Simulation summary

## a (31-40) grain boundary in Ru
r2SCAN (VASP, on a learned potential's structure, cutoff ev: 450, mesh ang: 45, semicore: True) results
GB energy: 1.978 J m-2

## second configuration of the Σ9(114) grain boundary in copper
r2SCAN (our DFT code, on a learned potential's structure, mesh ang: 45) results
GB energy: 0.768 J m-2

## Σ5(210) tilt GB of Mo
r2SCAN (VASP, on a learned potential's structure, coarse mesh) results
GB energy: 2.215 J m-2